{"formula": "hexagonal La₂O₃", "case": "substitutional manganese impurity at the lanthanum site, charge 0, spin 2, about C1 symmetry, nucleus: La with 7 O at 2.34 to 2.98 Å, 3.91 Å from the atom with the most spin", "xc": "PBEsol on HSE06 geometries", "remark": "hardly checked against measurements for such a metal; the isotropic part lacks core polarization", "A_iso(¹³⁹La) [MHz]": 5.14, "anisotropic ¹³⁹La hyperfine coupling constant b (A∥ = a + 2b) [MHz]": 0.49}